First-principles data

We ran transition-state theory on PBEsol on an isolated Cu adatom at an W-alloyed A-type step edge on Cu(111) (W in alternate edge sites) (remark: the same calculation in r2SCAN+rVV10 missed its lab check on barriers; the added element's arrangement is assumed) and found that its hop frequency per pathway on the terrace at 25 °C is 3.8e+10 s⁻¹ and its hop frequency per pathway on the terrace at 100 °C is 8.6e+10 s⁻¹.